{"formula": "beta-Si3N4", "sg": "P63/m", "case": "Re on Si's site, charge 0, spin 1/2, about Cs symmetry, nucleus: Si with 4 N at 1.69 to 1.74 Å, 3.03 Å from the atom with the most spin, mean of 2 alike", "xc": "r2SCAN on HSE06 geometries", "net spin on the atom (in its Voronoi cell) [electrons]": 0.007}